r2SCAN gives CaSe₅Sn₄ in R-3m (+3.6% [0001]/[11-20] shear strain) a strain energy Es of 5.062 meV atom⁻¹ and a shear stress τ of 1.641 GPa.

MS2 predicts that Sc2C in P-3m1 (remark: doubtful: it includes the strain energy of another functional's geometry) has a formation energy from the elements of -0.5 eV per atom.